Calculations on the ligand transfer F* + SiHCl(CH3)2 → H* + SiFCl(CH3)2, which hands H to a top Ga atom (originally bonded to 5 F) on GaF3(01-12) surface at its five-coordinated site (surface area of 2.01 nm² per cell) with r2SCAN+rVV10 yield a H-Ga distance at the transition state (a bond that the reaction forms) of 1.71 Å, a Si-F distance at the transition state (a bond that the reaction forms) of 2.12 Å, a Si-H distance at the transition state (a bond that the reaction breaks) of 1.67 Å, a F-Ga distance at the transition state (a bond that the reaction breaks) of 2.04 Å and a lower bound on the transition state's imaginary frequency of 121 cm-1.